Mg diffusion along the coincidence-site-lattice interface between Rh(111) and Al-terminated α-Al2O3(0001), periodic interface cell with 3:1 surface cells, 30° between the lattices, Al2O3 strain -2.2% × -2.2% by r2SCAN (remark: this method missed its lab check; an idealized interface; the cell's two interfaces act on each other across the thin layer) -> diffusion barrier of the Mg_RhV_Rh pair along [-101] 1.70 eV, diffusion barrier of the Mg_RhV_Rh pair along [1-21] 1.70 eV, Mg interstitial(cy) migration barrier along [-101] 1.38 eV, Mg interstitial(cy) migration barrier along [1-21] 1.38 eV